Calculated properties

crystal, symmetry, system, functional, remark, result, measured
SnSb, P6/mmm, 4 + 4 superlattice, r2SCAN, -, density 7.099 g/cm³; average nearest-neighbor distance 3.035 Å; a 3.263 Å; c-axis lattice parameter 24.40 Å; average distance from Sn to its 8 nearest neighbors 3.204 Å; average distance from Sb to its 8 nearest neighbors 3.215 Å, "SnSb (B1, Fm-3m): density 6.94 g/cm³"
Mg6O4SeS, "P-3m1, no. 164", 1 + 1 superlattice, SCAN, doubtful: it includes the strain energy of another functional's geometry, formation energy -2.27 eV atom⁻¹, -
MoTe2, -, "sheet, two layers, turned 180°, Te over a hollow", PBE, -, ionization potential 4.82 eV, -
Co2AgCuSn4, "P2/m, no. 10", -, PET-OMat-S (machine-learned potential), -, bulk modulus K 85 GPa, -
Ga2Al2Se3S3, "P1, no. 1", 1 + 1 superlattice, WC, doubtful: it includes the strain energy of another functional's geometry, formation energy -0.80 eV atom⁻¹, -
VSSe, -, "sheet, two layers, parallel, Se over V", LDA, -, magnetic moment 0.00 Bohr magnetons per atom, -
ScVGe2, "Pmn21, no. 31", -, PET-OMAD-S (machine-learned potential), -, volume per atom 16.1 Å³/atom, -
Zr2TaNbN4, "Cm, no. 8", 1 + 1 superlattice, PET-OMAD-S (machine-learned potential), -, volume per atom 11.0 Å³/atom, -